Simulation summary

Task: estimate the a mean-field microkinetic model on rev-vdW-DF2 (worse than guessing on published processes) result for thermal ALD of TiAl on Al-terminated γ-TiAl(110) from Ti(CH3CH(CH3)O)4, then Al(C2H5)3 (doses: 10 Pa for 2 s then 100 Pa for 10 s, with 5 s purges) (remark: this model missed its lab check; the model has no sink for the precursor's carbon, so any that stays limits growth; saturation is unsure, as dense layers rebuild the surface; no growth of TiAl, with solid TiC favoured; that may be false, as this functional puts deposition too far uphill).
Answer: net Al gain per ALD cycle at a substrate temperature of 100 °C 0.00 atoms/nm² and net Ti gain per ALD cycle at a substrate temperature of 100 °C 0.00 atoms/nm²

Q: What does a mean-field microkinetic model on RPBE//rev-vdW-DF2 (worse than guessing on published processes) give for thermal ALD of RhAl on Al/Rh-terminated RhAl(110) from Rh(CH2CHCH2)(CO)2, then AlH3(N(CH3)3) (doses: 10 Pa for 2 s then 100 Pa for 10 s, with 5 s purges) (remark: this model missed its lab check; the model has no sink for the precursor's carbon, so any that stays limits growth; growth, off the film's composition, with solid C favoured; the co-reactant alone keeps depositing its own metal)?
A: The net Al gain per ALD cycle at a substrate temperature of 100 °C is 25 atoms/nm² and the net Rh gain per ALD cycle at a substrate temperature of 100 °C is 0.57 atoms/nm².

Q: What does a mean-field microkinetic model on optB88-vdW//rev-vdW-DF2 (worse than guessing on published processes) give for thermal ALD of CuAl2 on Al-terminated θ-CuAl2(001) from Cu(dmap)2, then Al(CH3CH(CH2)CH3)3 (doses: 10 Pa for 2 s then 100 Pa for 10 s, with 5 s purges, dmap: 1-dimethylamino-2-propoxide) (remark: this model missed its lab check; the precursor already loosens a ligand as it lands; the model has no sink for the precursor's carbon, so any that stays limits growth; saturation is unsure, as dense layers rebuild the surface; no growth of CuAl2, with solid C favoured; that may be false, as this functional puts deposition too far uphill; the co-reactant alone keeps depositing its own metal)?
A: The net Al gain per ALD cycle at a substrate temperature of 300 °C is 0.00 atoms/nm², the net Cu gain per ALD cycle at a substrate temperature of 300 °C is 0.00 atoms/nm², the net Al gain per ALD cycle at a substrate temperature of 400 °C is 0.00 atoms/nm² and the net Cu gain per ALD cycle at a substrate temperature of 400 °C is 0.00 atoms/nm².

Task: estimate the a mean-field microkinetic model on rev-vdW-DF2 (worse than guessing on published processes) result for the Al3Ti film grown by thermal ALD from successive TiI4, AlCl3 and H2 exposures, in that order, on Al-terminated Al3Ti(110) (doses: 10 Pa for 2 s then 100 Pa for 10 s then 100 Pa for 10 s, with 5 s purges) (remark: this model missed its lab check; saturation is unsure, as dense layers rebuild the surface; no growth of Al3Ti; that may be false, as this functional puts deposition too far uphill).
Answer: net Al gain per ALD cycle at a substrate temperature of 200 °C -0.021 atoms/nm² and net Ti gain per ALD cycle at a substrate temperature of 200 °C -0.0068 atoms/nm²

Q: What does a mean-field microkinetic model on RPBE//rev-vdW-DF2 (worse than guessing on published processes) give for thermal ALD of NiAl on Al/Ni-terminated NiAl(110) from Ni(EtCp)2, then Al(CH3CH(CH2)CH3)3 (doses: 10 Pa for 2 s then 100 Pa for 10 s, with 5 s purges) (remark: this model missed its lab check; growth from the precursor alone may be false; the model has no sink for the precursor's carbon, so any that stays limits growth; no growth of NiAl; that may be false, as this functional puts deposition too far uphill)?
A: The net Al gain per ALD cycle at a substrate temperature of 400 °C is 0.00 atoms/nm² and the net Ni gain per ALD cycle at a substrate temperature of 400 °C is 0.00 atoms/nm².

Task: estimate the a mean-field microkinetic model on rev-vdW-DF2 (worse than guessing on published processes) result for thermal atomic layer deposition of CoAl from CoCl2, followed by Al(CH3)3 and then H2, on the mixed Al/Co-terminated CoAl(110) surface (doses: 10 Pa for 2 s then 100 Pa for 10 s then 100 Pa for 10 s, with 5 s purges) (remark: this model missed its lab check; growth from the precursor alone may be false; unlimited, CVD-like growth from an endless supply of gas, off the film's composition).
Answer: net Al gain per ALD cycle at a substrate temperature of 400 °C 4.2 atoms/nm² and net Co gain per ALD cycle at a substrate temperature of 400 °C 20 atoms/nm²

Task: estimate the a mean-field microkinetic model on optB88-vdW//rev-vdW-DF2 (worse than guessing on published processes) result for thermal ALD of RuAl on Al-terminated RuAl(100) from [RuCl2(CO)3]2, then AlH3(N(CH3)3) (doses: 10 Pa for 2 s then 100 Pa for 10 s, with 5 s purges) (remark: this model missed its lab check; growth from the precursor alone may be false; the model has no sink for the precursor's carbon, so any that stays limits growth; some by-products' volatility is assumed; the cycles deposit an excess of the co-reactant's metal, off the film's composition, with solid Al2O3 favoured; the co-reactant alone keeps depositing its own metal).
Answer: net Al gain per ALD cycle at a substrate temperature of 400 °C 66000 atoms/nm² and net Ru gain per ALD cycle at a substrate temperature of 400 °C 0.20 atoms/nm²

Q: What does a mean-field microkinetic model on RPBE//rev-vdW-DF2 (worse than guessing on published processes) give for thermal ALD of IrAl on Al/Ir-terminated IrAl(110) from IrH(PF3)4, then AlH(CH3)2 (doses: 10 Pa for 2 s then 100 Pa for 10 s, with 5 s purges) (remark: this model missed its lab check; growth from the precursor alone may be false; saturation is unsure, as dense layers rebuild the surface; the cycles deposit an excess of the co-reactant's metal, with solid C favoured; the co-reactant alone keeps depositing its own metal)?
A: The net Al gain per ALD cycle at a substrate temperature of 400 °C is 1.2 atoms/nm² and the net Ir gain per ALD cycle at a substrate temperature of 400 °C is 0.00 atoms/nm².

Task: estimate the a mean-field microkinetic model on r2SCAN+rVV10//rev-vdW-DF2 (worse than guessing on published processes) result for thermal atomic layer deposition of Al3Ta from sequential pulses of Ta(CH3O)5, Al(N(CH3)2)3 and H2 on the Al-terminated Al3Ta(110) surface (doses: 10 Pa for 2 s then 100 Pa for 10 s then 100 Pa for 10 s, with 5 s purges) (remark: this model missed its lab check; the model has no sink for the precursor's carbon, so any that stays limits growth; saturation is unsure, as dense layers rebuild the surface; no growth of Al3Ta, with solid TaC favoured; that may be false, as this functional puts deposition too far uphill).
Answer: net Al gain per ALD cycle at a substrate temperature of 100 °C 0.00 atoms/nm² and net Ta gain per ALD cycle at a substrate temperature of 100 °C 0.00 atoms/nm²

Task: estimate the a mean-field microkinetic model on r2SCAN+rVV10//rev-vdW-DF2 (worse than guessing on published processes) result for thermal ALD of Al3Sc on Al/Sc-terminated Al3Sc(111) from Sc(N(CH3)2)3, then AlH3(N(CH3)3) (doses: 10 Pa for 2 s then 100 Pa for 10 s, with 5 s purges) (remark: this model missed its lab check; growth from the precursor alone may be false; the model has no sink for the precursor's carbon, so any that stays limits growth; saturation is unsure, as dense layers rebuild the surface; no growth of Al3Sc, with solid AlN favoured; that may be false, as this functional puts deposition too far uphill; the co-reactant alone keeps depositing its own metal).
Answer: net Al gain per ALD cycle at a substrate temperature of 200 °C 0.00 atoms/nm², net Sc gain per ALD cycle at a substrate temperature of 200 °C 0.00 atoms/nm², net Al gain per ALD cycle at a substrate temperature of 300 °C 0.00 atoms/nm², net Sc gain per ALD cycle at a substrate temperature of 300 °C 0.00 atoms/nm², net Al gain per ALD cycle at a substrate temperature of 400 °C 0.00 atoms/nm² and net Sc gain per ALD cycle at a substrate temperature of 400 °C 0.00 atoms/nm²